Relaxed structures from a DFT study of these cases:
- rutile TiO2 with 2 Ga for Ti and 1 Mo for Ti in 16 formula units; lowest arrangement found, stress-free
- anatase TiO2 with 2 Ga for Ti and 1 Mo for Ti in 16 formula units; lowest arrangement found, stress-free
- α-PbO2-type TiO2 with 2 Ga for Ti and 1 Mo for Ti in 16 formula units; lowest arrangement found, stress-free

They can include metastable forms, forms that only their symmetry keeps from distorting, and reference structures, such as a clean host or a free molecule. Many lattices were held, and may come from another functional. Learned potentials proposed many of the starting structures, and made any amorphous part.

A crystal, started in the rutile structure (2 Ga, 1 Mo, 32 O and 13 Ti atoms), loosely relaxed in PBEsol with the lattice free:
48
Lattice="4.5793 4.5799 5.8905 4.5797 4.5795 -5.8904 -4.6135 4.6137 -5.8901" pbc="T T T"
O 0.863 8.251 -10.303
O -1.436 7.76 -8.828
Ti 0.073 9.06 -8.828
O 1.36 10.552 -8.828
O 0.863 8.251 -7.352
Ti 2.258 6.864 -7.35
Ti -0.055 4.597 -5.877
Ga 4.528 4.566 -5.867
O 1.373 5.96 -5.878
O 3.159 7.744 -5.879
O -1.458 7.767 -5.866
Ti 4.524 9.177 -5.874
O 3.121 12.346 -5.899
O 0.87 3.669 -4.404
O 3.664 5.45 -4.371
O -0.936 5.474 -4.415
Ti 2.378 6.744 -4.405
O 5.449 8.244 -4.404
O 3.645 10.049 -4.416
O 0.848 8.277 -4.347
O -1.44 3.194 -2.937
Ti -0.038 4.582 -2.93
O 1.358 5.967 -2.937
O -1.418 7.779 -2.937
O 3.151 7.756 -2.937
Mo -0.014 9.071 -2.937
Ti 4.546 9.159 -2.93
O 1.343 10.544 -2.937
O 5.924 10.554 -2.937
Ti 2.279 2.313 -1.456
O 0.87 3.669 -1.471
O 3.664 5.45 -1.504
O -0.936 5.473 -1.459
Ti 2.378 6.744 -1.47
O 5.449 8.244 -1.472
O 0.848 8.277 -1.526
O 3.645 10.049 -1.458
Ti 6.783 6.813 -1.414
O 1.368 1.368 -0.009
Ga 4.528 4.567 -0.007
O 5.948 5.948 0.025
O 1.373 5.96 0.004
O 3.159 7.745 0.005
Ti 2.202 2.234 1.431
Ti 2.258 6.865 1.475
Ti 6.857 6.893 1.473
O 3.651 5.469 1.564
O 3.651 5.469 4.342

A crystal, started in the rutile structure (Ga2MoTi13O32), loosely relaxed in PBEsol with the lattice free:
{"group": "Cm", "cell": {"a": 11.793, "b": 13.063, "c": 8.757, "beta": 132.25}, "sites": [["Ga", "2a", 0.1234, 0.5, 0.9952], ["Ga", "2a", 0.4955, 0, 0.4966], ["Mo", "2a", 0.3765, 0.5, 0.9889], ["O", "2a", 0.0216, 0, 0.2999], ["O", "2a", 0.0268, 0.5, 0.304], ["O", "2a", 0.2212, 0, 0.6945], ["O", "2a", 0.2255, 0.5, 0.7032], ["O", "2a", 0.2667, 0, 0.2962], ["O", "2a", 0.2761, 0.5, 0.3016], ["O", "2a", 0.4693, 0.5, 0.696], ["O", "2a", 0.4702, 0, 0.6958], ["O", "4b", 0.0268, 0.25, 0.8066], ["O", "4b", 0.2205, 0.2509, 0.194], ["O", "4b", 0.2477, 0.1527, 0.4989], ["O", "4b", 0.2479, 0.3488, 0.5009], ["O", "4b", 0.2491, 0.0968, 0.0009], ["O", "4b", 0.254, 0.4022, 0.9997], ["O", "4b", 0.2763, 0.2488, 0.8055], ["O", "4b", 0.4707, 0.249, 0.1945], ["O", "4b", 0.4927, 0.4014, 0.0008], ["O", "4b", 0.4975, 0.0974, 0.9995], ["O", "4b", 0.4982, 0.3479, 0.5007], ["O", "4b", 0.4982, 0.1527, 0.4998], ["Ti", "2a", 0.0053, 0, 0.5026], ["Ti", "2a", 0.1384, 0, 0.0083], ["Ti", "2a", 0.2535, 0.5, 0.4889], ["Ti", "2a", 0.2589, 0, 0.5136], ["Ti", "2a", 0.3834, 0, 0.0179], ["Ti", "4b", 0.0006, 0.2616, 0.0005], ["Ti", "4b", 0.1302, 0.2518, 0.5008], ["Ti", "4b", 0.2507, 0.2545, 0.0005], ["Ti", "4b", 0.3812, 0.2479, 0.5005]]}

A crystal, started in the rutile structure (Ga2MoTi13O32), loosely relaxed in PBEsol with the lattice free:
{"group": "Cm", "cell": {"a": 11.783, "b": 13.048, "c": 8.767, "beta": 132.22}, "sites": [["Ga", "2a", 0.2542, 0, 0.514], ["Ga", "2a", 0.3737, 0, 0.0014], ["Mo", "2a", 0.1289, 0, 0.02], ["O", "2a", 0.0253, 0.5, 0.3056], ["O", "2a", 0.0264, 0, 0.3025], ["O", "2a", 0.2204, 0, 0.7024], ["O", "2a", 0.2267, 0.5, 0.6989], ["O", "2a", 0.2741, 0, 0.3007], ["O", "2a", 0.2764, 0.5, 0.3033], ["O", "2a", 0.4719, 0.5, 0.6964], ["O", "2a", 0.4758, 0, 0.6988], ["O", "4b", 0.0005, 0.4025, 0.9999], ["O", "4b", 0.0044, 0.0976, 0.9994], ["O", "4b", 0.027, 0.2509, 0.8051], ["O", "4b", 0.2211, 0.251, 0.194], ["O", "4b", 0.2417, 0.098, 0.9999], ["O", "4b", 0.2487, 0.3475, 0.4995], ["O", "4b", 0.2488, 0.1526, 0.4991], ["O", "4b", 0.2508, 0.4029, 0.0013], ["O", "4b", 0.2766, 0.2495, 0.8056], ["O", "4b", 0.4706, 0.2491, 0.1929], ["O", "4b", 0.4985, 0.3474, 0.4986], ["O", "4b", 0.4986, 0.1513, 0.5], ["Ti", "2a", 0.0077, 0, 0.517], ["Ti", "2a", 0.0198, 0.5, 0.5201], ["Ti", "2a", 0.1195, 0.5, 0.9901], ["Ti", "2a", 0.2446, 0.5, 0.4834], ["Ti", "2a", 0.3782, 0.5, 0.0212], ["Ti", "4b", 0.1301, 0.2479, 0.4993], ["Ti", "4b", 0.2494, 0.249, 0.9998], ["Ti", "4b", 0.3786, 0.2482, 0.4984], ["Ti", "4b", 0.4986, 0.239, 0.998]]}

A crystal, started in the rutile structure (Ga2MoTi13O32), relaxed in PBEsol with the lattice free:
{"group": "Cm", "cell": {"a": 11.767, "b": 13.054, "c": 8.76, "beta": 132.19}, "sites": [["Ga", "2a", 0.0115, 0, 0.5007], ["Ga", "2a", 0.259, 0.5, 0.4962], ["Mo", "2a", 0.2702, 0, 0.5099], ["O", "2a", 0.1051, 0.5, 0.1904], ["O", "2a", 0.1058, 0, 0.1926], ["O", "2a", 0.1579, 0.5, 0.8008], ["O", "2a", 0.1642, 0, 0.8053], ["O", "2a", 0.355, 0, 0.1952], ["O", "2a", 0.3577, 0.5, 0.1929], ["O", "2a", 0.4086, 0, 0.7977], ["O", "2a", 0.4104, 0.5, 0.8024], ["O", "4b", 0.1055, 0.2491, 0.691], ["O", "4b", 0.13, 0.4012, 0.4965], ["O", "4b", 0.1321, 0.3481, 0.9948], ["O", "4b", 0.1333, 0.1525, 0.9974], ["O", "4b", 0.1389, 0.0975, 0.4953], ["O", "4b", 0.1602, 0.2517, 0.3008], ["O", "4b", 0.3554, 0.2514, 0.6916], ["O", "4b", 0.3764, 0.0977, 0.4953], ["O", "4b", 0.3825, 0.3478, 0.996], ["O", "4b", 0.3833, 0.1519, 0.9969], ["O", "4b", 0.3844, 0.4025, 0.4972], ["O", "4b", 0.4103, 0.251, 0.3007], ["Ti", "2a", 0.0222, 0.5, 0.5069], ["Ti", "2a", 0.1273, 0, 0.9847], ["Ti", "2a", 0.1467, 0.5, 0.0156], ["Ti", "2a", 0.3864, 0, 0.0132], ["Ti", "2a", 0.3869, 0.5, 0.9978], ["Ti", "4b", 0.0099, 0.2503, 0.9942], ["Ti", "4b", 0.1326, 0.2513, 0.4942], ["Ti", "4b", 0.2601, 0.25, 0.9948], ["Ti", "4b", 0.3832, 0.2637, 0.4953]]}

A crystal, started in the rutile structure (Ga2MoTi13O32), relaxed in r2SCAN+rVV10 with the lattice free:
{"group": "Cm", "cell": {"a": 11.806, "b": 13.019, "c": 8.763, "beta": 132.34}, "sites": [["Ga", "2a", 0.0119, 0, 0.5013], ["Ga", "2a", 0.2596, 0.5, 0.4964], ["Mo", "2a", 0.2702, 0, 0.5099], ["O", "2a", 0.1057, 0.5, 0.1912], ["O", "2a", 0.1061, 0, 0.1926], ["O", "2a", 0.1584, 0.5, 0.8009], ["O", "2a", 0.164, 0, 0.8047], ["O", "2a", 0.3556, 0, 0.1955], ["O", "2a", 0.3585, 0.5, 0.194], ["O", "2a", 0.4087, 0, 0.7974], ["O", "2a", 0.4104, 0.5, 0.8017], ["O", "4b", 0.1057, 0.2493, 0.691], ["O", "4b", 0.131, 0.4014, 0.4966], ["O", "4b", 0.1324, 0.3482, 0.9949], ["O", "4b", 0.1334, 0.1525, 0.997], ["O", "4b", 0.1388, 0.0975, 0.4954], ["O", "4b", 0.1601, 0.2517, 0.3005], ["O", "4b", 0.3556, 0.2514, 0.6916], ["O", "4b", 0.3766, 0.0976, 0.4954], ["O", "4b", 0.3828, 0.3478, 0.9961], ["O", "4b", 0.3833, 0.1518, 0.9966], ["O", "4b", 0.3847, 0.4026, 0.4973], ["O", "4b", 0.4104, 0.2509, 0.3005], ["Ti", "2a", 0.0224, 0.5, 0.5066], ["Ti", "2a", 0.1267, 0, 0.9839], ["Ti", "2a", 0.1476, 0.5, 0.0173], ["Ti", "2a", 0.3864, 0, 0.0132], ["Ti", "2a", 0.3865, 0.5, 0.9974], ["Ti", "4b", 0.0079, 0.2503, 0.9944], ["Ti", "4b", 0.1325, 0.2515, 0.4943], ["Ti", "4b", 0.258, 0.2501, 0.9948], ["Ti", "4b", 0.383, 0.2637, 0.4953]]}

A crystal, started in the rutile structure (Ga2MoTi13O32), relaxed in LDA with the lattice free:
{"group": "Fmm2", "cell": {"a": 12.854, "b": 12.934, "c": 11.682}, "sites": [["Ga", "4a", 0, 0, 0.2626], ["Ga", "4a", 0, 0, 0.5119], ["Mo", "4a", 0, 0, 0.7657], ["O", "8c", 0, 0.0978, 0.3872], ["O", "8c", 0, 0.0979, 0.8816], ["O", "8c", 0, 0.0979, 0.6425], ["O", "8c", 0, 0.0989, 0.1339], ["O", "8d", 0.1509, 0, 0.7615], ["O", "8d", 0.1514, 0, 0.0095], ["O", "8d", 0.1525, 0, 0.5131], ["O", "8d", 0.1525, 0, 0.2612], ["O", "16e", 0.0979, 0.2491, 0.5117], ["O", "16e", 0.0979, 0.2488, 0.2614], ["O", "16e", 0.2492, 0.152, 0.8864], ["O", "16e", 0.2498, 0.1518, 0.1365], ["Ti", "4a", 0, 0, 0.0191], ["Ti", "8b", 0.25, 0.25, 0.0118], ["Ti", "8b", 0.25, 0.25, 0.2619], ["Ti", "8c", 0, 0.2371, 0.3868], ["Ti", "8c", 0, 0.2477, 0.1367], ["Ti", "8d", 0.2426, 0, 0.3877], ["Ti", "8d", 0.2462, 0, 0.1349]]}

A crystal, started in the columbite structure (2 Ga, 1 Mo, 32 O and 13 Ti atoms), loosely relaxed in PBEsol with the lattice free:
48
Lattice="4.541 5.5145 -0.0055 4.5388 -5.5127 -0.0054 0.0118 0.0001 -9.7792" pbc="T T T"
O 3.314 2.1 -9.466
O 3.31 -3.409 -9.392
O 3.504 -0.671 -9.414
O 8.078 -0.624 -9.412
Ti 2.27 -1.787 -8.589
Ga 6.828 -1.834 -8.523
Ti 4.668 0.883 -8.491
Ti 4.434 -4.574 -8.449
O 5.773 2.122 -7.769
O 5.781 -3.424 -7.736
O 1.039 -0.646 -7.738
O 5.569 -0.609 -7.722
O 3.321 -2.093 -6.958
O 3.505 0.648 -6.947
O 8.045 0.638 -6.933
O 3.324 3.4 -6.908
Ti 4.52 -0.954 -6.134
Ti 2.257 1.782 -6.129
Ga 6.815 1.907 -6.112
Ti 4.54 4.53 -6.146
O 5.761 -2.107 -5.287
O 1.047 0.664 -5.265
O 5.582 0.651 -5.291
O 5.762 3.426 -5.266
O 3.319 -3.402 -4.456
O 3.509 -0.631 -4.482
O 8.037 -0.624 -4.489
O 3.287 2.119 -4.475
Ti 4.621 0.961 -3.798
Ti 4.474 -4.574 -3.72
Ti 6.787 -1.777 -3.738
Ti 2.252 -1.758 -3.645
O 5.773 -3.392 -2.773
O 1.036 -0.66 -2.819
O 5.573 -0.653 -2.84
O 5.766 2.098 -2.84
O 3.29 3.386 -2.059
O 3.313 -2.097 -2.046
O 3.453 0.672 -2.035
O 8.057 0.656 -2.041
Ti 4.583 -1.011 -1.198
Mo 2.283 1.751 -1.212
Ti 6.802 1.802 -1.236
Ti 4.46 4.529 -1.211
O 5.788 -2.122 -0.407
O 5.556 0.644 -0.424
O 1.086 0.669 -0.426
O 5.764 3.415 -0.412

A crystal, started in the columbite structure (2 Ga, 1 Mo, 32 O and 13 Ti atoms), loosely relaxed in PBEsol with the lattice free:
48
Lattice="4.5377 5.5067 0.0017 4.5448 -5.5126 -0.0017 0 -0.0031 -9.7775" pbc="T T T"
O 3.317 -3.424 -9.397
O 8.033 -0.651 -9.394
O 3.496 -0.646 -9.376
O 3.303 2.116 -9.381
Ga 2.256 -1.898 -8.551
Ti 6.814 -1.791 -8.563
Ti 4.578 0.979 -8.565
Ti 4.491 -4.562 -8.546
O 5.755 -3.407 -7.738
O 5.573 -0.65 -7.726
O 1.018 -0.643 -7.731
O 5.748 2.093 -7.71
O 3.313 -2.105 -6.912
O 3.49 0.626 -6.936
O 8.036 0.635 -6.926
O 3.27 3.405 -6.927
Ti 4.464 -0.924 -6.166
Ti 2.216 1.759 -6.164
Ti 4.61 4.54 -6.215
Ti 6.837 1.792 -6.041
O 1.018 0.653 -5.303
O 5.568 0.659 -5.27
O 5.764 3.412 -5.279
O 5.761 -2.121 -5.226
O 3.288 -3.392 -4.494
O 7.967 -0.72 -4.477
O 3.52 -0.64 -4.476
O 3.291 2.111 -4.517
Ga 4.579 -4.578 -3.655
Ti 2.295 -1.81 -3.675
Ti 4.502 1.007 -3.699
Mo 6.769 -1.793 -3.645
O 1.032 -0.661 -2.85
O 5.618 -0.654 -2.871
O 5.823 -3.362 -2.832
O 5.751 2.094 -2.839
O 3.313 -2.1 -2.051
O 3.506 0.654 -2.054
O 8.04 0.667 -2.052
O 3.302 3.408 -2.104
Ti 6.841 1.767 -1.266
Ti 2.262 1.779 -1.188
Ti 4.627 4.567 -1.194
Ti 4.444 -0.943 -1.096
O 5.785 -2.103 -0.411
O 1.037 0.634 -0.397
O 5.564 0.644 -0.406
O 5.76 3.41 -0.422

A crystal, started in the columbite structure (2 Ga, 1 Mo, 32 O and 13 Ti atoms), loosely relaxed in PBEsol with the lattice free:
48
Lattice="4.5213 5.5006 -0.0052 4.5554 -5.529 0.0007 0.0048 0.0053 -9.7719" pbc="T T T"
O 8.033 -0.664 -9.361
O 3.513 -0.648 -9.372
O 3.309 2.096 -9.371
O 3.324 -3.403 -9.347
Ti 4.529 -4.53 -8.565
Ti 4.57 0.884 -8.616
Ti 2.316 -1.761 -8.538
Ti 6.773 -1.816 -8.543
O 5.789 -3.414 -7.72
O 5.587 -0.665 -7.72
O 1.059 -0.643 -7.71
O 5.755 2.085 -7.733
O 3.316 -2.12 -6.921
O 8.049 0.637 -6.919
O 3.507 0.65 -6.929
O 3.307 3.394 -6.935
Ti 6.753 1.784 -6.208
Ti 4.575 -0.99 -6.053
Ti 2.344 1.795 -6.132
Ti 4.555 4.52 -6.137
O 5.784 -2.104 -5.291
O 5.597 0.643 -5.288
O 5.78 3.391 -5.278
O 1.042 0.651 -5.231
O 3.371 -3.422 -4.472
O 3.498 -0.672 -4.492
O 8.099 -0.63 -4.502
O 3.312 2.09 -4.496
Mo 4.492 -4.574 -3.659
Ga 6.855 -1.855 -3.683
Ti 2.254 -1.745 -3.62
Ti 4.583 0.963 -3.646
O 5.729 -3.489 -2.859
O 5.787 2.108 -2.877
O 1.036 -0.638 -2.812
O 5.577 -0.647 -2.842
O 3.322 -2.098 -2.057
O 8.045 0.608 -2.117
O 3.498 0.655 -2.052
O 3.287 3.396 -2.028
Ti 4.623 -0.952 -1.286
Ti 2.322 1.78 -1.156
Ga 6.779 1.892 -1.205
Ti 4.493 4.497 -1.166
O 5.787 -2.136 -0.403
O 5.568 0.62 -0.388
O 1.015 0.663 -0.41
O 5.737 3.405 -0.363

A crystal, started in the columbite structure (2 Ga, 1 Mo, 32 O and 13 Ti atoms), loosely relaxed in PBEsol with the lattice free:
48
Lattice="4.5351 5.5129 0.0045 4.5435 -5.5198 0.0037 -0.0089 -0.0008 -9.773" pbc="T T T"
O 3.301 -3.366 -9.368
O 3.52 -0.63 -9.361
O 8.052 -0.61 -9.378
O 3.331 2.117 -9.397
Ti 2.219 -1.771 -8.659
Ga 6.832 -1.881 -8.56
Ti 4.566 1.01 -8.617
Ti 4.528 -4.51 -8.528
O 5.765 -3.399 -7.706
O 1.052 -0.642 -7.728
O 5.783 2.125 -7.723
O 5.56 -0.608 -7.649
O 3.352 -2.065 -6.923
O 3.521 0.647 -6.944
O 8.035 0.671 -6.925
O 3.297 3.428 -6.909
Mo 4.549 -0.98 -6.123
Ti 2.349 1.786 -6.098
Ti 6.767 1.777 -6.069
Ti 4.526 4.555 -6.136
O 5.728 -2.063 -5.301
O 1.049 0.687 -5.297
O 5.562 0.655 -5.287
O 5.793 3.419 -5.302
O 3.509 -0.635 -4.575
O 3.323 -3.41 -4.518
O 8.047 -0.635 -4.494
O 3.278 2.162 -4.513
Ti 4.577 -4.531 -3.706
Ti 2.182 -1.828 -3.608
Ti 6.909 -1.793 -3.587
Ga 4.53 0.938 -3.632
O 1.043 -0.613 -2.865
O 5.782 -3.386 -2.846
O 5.595 -0.651 -2.85
O 5.799 2.164 -2.832
O 3.317 -2.09 -2.057
O 8.052 0.671 -2.055
O 3.497 0.674 -2.027
O 3.332 3.433 -2.037
Ti 6.828 1.821 -1.259
Ti 4.597 -0.976 -1.224
Ti 2.287 1.781 -1.249
Ti 4.484 4.666 -1.151
O 5.782 -2.078 -0.405
O 1.041 0.676 -0.395
O 5.608 0.666 -0.402
O 5.77 3.444 -0.409

A crystal, started in the columbite structure (Ga2MoTi13O32), loosely relaxed in PBEsol with the lattice free:
{"group": "C2", "cell": {"a": 9.081, "b": 11.03, "c": 9.773, "beta": 90.16}, "sites": [["Ga", "4c", 0.0017, 0.5843, 0.753], ["Mo", "2b", 0, 0.4094, 0.5], ["O", "4c", 0.1127, 0.558, 0.4161], ["O", "4c", 0.1138, 0.0596, 0.9149], ["O", "4c", 0.1138, 0.4421, 0.6567], ["O", "4c", 0.114, 0.9424, 0.1663], ["O", "4c", 0.1141, 0.9417, 0.6654], ["O", "4c", 0.1146, 0.0606, 0.4163], ["O", "4c", 0.1148, 0.4402, 0.1657], ["O", "4c", 0.1161, 0.5594, 0.918], ["O", "4c", 0.131, 0.3118, 0.4167], ["O", "4c", 0.1337, 0.8104, 0.9171], ["O", "4c", 0.135, 0.1916, 0.6635], ["O", "4c", 0.1356, 0.3106, 0.9142], ["O", "4c", 0.1359, 0.1925, 0.1658], ["O", "4c", 0.1375, 0.8101, 0.4169], ["O", "4c", 0.1377, 0.6948, 0.1651], ["O", "4c", 0.1392, 0.6947, 0.6641], ["Ti", "2a", 0, 0.4123, 0], ["Ti", "2a", 0, 0.9225, 0], ["Ti", "2b", 0, 0.9149, 0.5], ["Ti", "4c", 0.0011, 0.0909, 0.2537], ["Ti", "4c", 0.2399, 0.661, 0.5014], ["Ti", "4c", 0.2411, 0.8284, 0.2438], ["Ti", "4c", 0.2413, 0.837, 0.7591], ["Ti", "4c", 0.2475, 0.6608, 0.9996]]}

A crystal, started in the columbite structure (2 Ga, 1 Mo, 32 O and 13 Ti atoms), relaxed in PBEsol with the lattice free:
48
Lattice="4.5331 5.5065 0.0004 4.5437 -5.5153 0.0108 -0.012 0.0093 -9.7772" pbc="T T T"
O 3.247 -3.359 -9.391
O 3.452 -0.652 -9.357
O 3.309 2.105 -9.382
O 8.02 -0.65 -9.341
Ga 4.492 -4.58 -8.58
Mo 2.277 -1.806 -8.611
Ti 6.799 -1.783 -8.569
Ti 4.549 0.991 -8.511
O 5.775 -3.409 -7.727
O 1.105 -0.723 -7.738
O 5.544 -0.641 -7.741
O 5.766 2.108 -7.708
O 3.304 -2.122 -6.993
O 8.049 0.641 -6.91
O 3.494 0.66 -6.947
O 3.299 3.417 -6.943
Ti 2.199 1.814 -6.201
Ti 4.585 -0.947 -6.069
Ti 6.859 1.756 -6.074
Ti 4.482 4.527 -6.045
O 5.764 -2.108 -5.295
O 1.034 0.64 -5.298
O 5.573 0.632 -5.289
O 5.776 3.411 -5.299
O 3.322 -3.412 -4.495
O 8.03 -0.663 -4.486
O 3.5 -0.648 -4.497
O 3.305 2.106 -4.504
Ti 4.579 -4.539 -3.674
Ti 4.498 0.976 -3.682
Ti 6.886 -1.881 -3.602
Ti 2.236 -1.77 -3.646
O 5.584 -0.664 -2.857
O 1.032 -0.643 -2.865
O 5.757 2.112 -2.852
O 5.777 -3.412 -2.838
O 8.013 0.661 -2.073
O 3.292 3.394 -2.06
O 3.293 -2.093 -2.037
O 3.511 0.637 -2.048
Ti 4.612 -0.957 -1.324
Ti 6.796 1.762 -1.263
Ti 2.275 1.783 -1.187
Ga 4.499 4.661 -1.225
O 5.76 -2.101 -0.396
O 5.558 0.642 -0.396
O 1.05 0.664 -0.411
O 5.775 3.394 -0.34

A crystal, started in the columbite structure (2 Ga, 1 Mo, 32 O and 13 Ti atoms), loosely relaxed in r2SCAN+rVV10 with the lattice free:
48
Lattice="4.5295 5.5064 -0.0018 4.538 -5.5134 0.0093 -0.0081 0.0099 -9.7818" pbc="T T T"
O 3.251 -3.354 -9.395
O 3.449 -0.647 -9.37
O 8.016 -0.641 -9.352
O 3.313 2.109 -9.389
Ga 4.488 -4.575 -8.587
Mo 2.277 -1.792 -8.618
Ti 6.8 -1.776 -8.578
Ti 4.552 0.995 -8.517
O 5.764 -3.408 -7.733
O 1.108 -0.715 -7.743
O 5.545 -0.636 -7.746
O 5.76 2.114 -7.713
O 3.304 -2.124 -7.001
O 3.489 0.656 -6.956
O 3.303 3.413 -6.951
O 8.042 0.638 -6.924
Ti 2.196 1.812 -6.207
Ti 4.582 -0.947 -6.074
Ti 6.857 1.756 -6.082
Ti 4.479 4.529 -6.051
O 5.756 -2.111 -5.298
O 1.039 0.636 -5.298
O 5.572 0.631 -5.293
O 5.768 3.408 -5.301
O 3.323 -3.407 -4.501
O 8.02 -0.655 -4.494
O 3.495 -0.643 -4.503
O 3.307 2.113 -4.51
Ti 4.575 -4.538 -3.674
Ti 4.495 0.981 -3.686
Ti 6.883 -1.876 -3.603
Ti 2.232 -1.766 -3.648
O 5.585 -0.657 -2.858
O 1.034 -0.64 -2.858
O 5.751 2.116 -2.852
O 5.768 -3.405 -2.838
O 3.504 0.633 -2.053
O 8.006 0.655 -2.073
O 3.297 3.392 -2.063
O 3.294 -2.097 -2.04
Ti 4.609 -0.958 -1.328
Ti 6.795 1.76 -1.263
Ti 2.269 1.777 -1.187
Ga 4.494 4.657 -1.226
O 5.752 -2.105 -0.397
O 5.557 0.637 -0.397
O 1.049 0.656 -0.407
O 5.765 3.393 -0.338

A crystal, started in the columbite structure (2 Ga, 1 Mo, 32 O and 13 Ti atoms), loosely relaxed in LDA with the lattice free:
48
Lattice="4.497 5.453 0.0005 4.5051 -5.4596 0.0097 -0.0109 0.0082 -9.7065" pbc="T T T"
O 3.226 -3.328 -9.321
O 3.432 -0.642 -9.293
O 7.957 -0.644 -9.275
O 3.283 2.086 -9.312
Ga 4.461 -4.543 -8.518
Mo 2.257 -1.796 -8.548
Ti 6.745 -1.773 -8.508
Ti 4.51 0.973 -8.453
O 5.724 -3.374 -7.675
O 1.09 -0.706 -7.681
O 5.5 -0.632 -7.686
O 5.722 2.092 -7.654
O 3.28 -2.1 -6.939
O 3.467 0.647 -6.893
O 7.987 0.637 -6.863
O 3.273 3.38 -6.892
Ti 2.183 1.802 -6.151
Ti 4.544 -0.931 -6.03
Ti 6.801 1.746 -6.028
Ti 4.447 4.492 -6.006
O 5.72 -2.088 -5.255
O 1.028 0.63 -5.259
O 5.528 0.627 -5.251
O 5.733 3.376 -5.266
O 3.294 -3.371 -4.459
O 3.472 -0.638 -4.464
O 7.962 -0.647 -4.454
O 3.278 2.087 -4.475
Ti 4.462 0.96 -3.654
Ti 4.54 -4.501 -3.647
Ti 6.825 -1.86 -3.579
Ti 2.219 -1.758 -3.622
O 5.73 -3.374 -2.818
O 1.021 -0.637 -2.843
O 5.538 -0.65 -2.841
O 5.711 2.096 -2.834
O 7.948 0.651 -2.058
O 3.265 -2.075 -2.018
O 3.483 0.628 -2.032
O 3.269 3.358 -2.042
Ti 4.57 -0.941 -1.309
Ti 6.742 1.751 -1.257
Ti 2.254 1.772 -1.182
Ga 4.462 4.612 -1.217
O 5.712 -2.083 -0.395
O 5.513 0.636 -0.393
O 1.041 0.652 -0.408
O 5.724 3.361 -0.345
